DFT results

Q: What does LAK on r2SCAN geometries give for an O atom (bonded to 2 In and 1 Zn; to 2 In and 2 Zn without the defect; 3.57 Å from the defect) at an O vacancy with one H 2.6 Å away (charge -1; as H on metal; the missing O was bonded to 2 In and 2 Zn; the metals nearest to the vacant site are Zn at 1.6 Å, In at 1.9 Å, In at 2.1 Å, Zn at 2.5 Å and Zn at 3.5 Å) in amorphous In-Ga-Zn-O (In:Ga:Zn = 2:1:1) (remark: such values missed their lab check; a learned potential made the glass; metals trap two of the electrons, and in HSE06 such forms are almost never as stable as charge +1; the sign means little, as η is near 1)?
A: The quadrupole coupling C_Q of ¹⁷O is -5.00 MHz.